formula, symmetry, method, remark, energy of mixing from Ta3Nb3Sn2 and Ta3Zr3Sn2 in the Pmm2 structure [meV/atom]
Ta3ZrNb2Sn2, Pmm2, LAK, doubtful: it includes the strain energy of another functional's geometry, 23.41